DFT results

PET-MAD-S 1.6 (machine-learned potential) predicts that SnSi11 (P3m1) has a formation energy per atom of 0.1 eV/atom. PBEsol predicts that K3Tl2InO6 (C2/m) has an electron effective mass m* of 0.30 m_e. LDA gives D019 Fe3Ga (P63/mmc) (-0.8% uniaxial strain along [0001]) a magnetic moment of 1.3 μB/atom. PET-OMat-S (machine-learned potential) predicts that WNiPt3 (Cm) has a transverse wave speed c_T in a polycrystalline solid of 2.274 km s⁻¹ and a θ_D from elastic constants of 310.3 K.